Computed values

Within HSE06+D3(BJ), Ga1 S1 Te1 Tl1 (space group P3m1, no. 156) (+3% biaxial strain in the (0001) plane) is found to have a calculated band gap of 0.00 eV.